First-principles data

With optB88-vdW//r2SCAN+rVV10, we obtain for the reaction O-H* + MoF6 → O-MoF5* + HF at a full inhibitor layer of ethanol (bound by EtOH + OH* → C2H5O* + H2O; 5.4 per nm²) on amorphous Al₂O₃ with 7.2×10¹⁴ OH/cm² (1.11 nm² supercell) (remark: not checked against measurements; from a constrained structure, not a true saddle; one patch of a glass that a learned potential made; the slab has a lower form) an increase in TS energy caused by the inhibitor, relative to the uninhibited surface, each at its best site of 0.53 eV.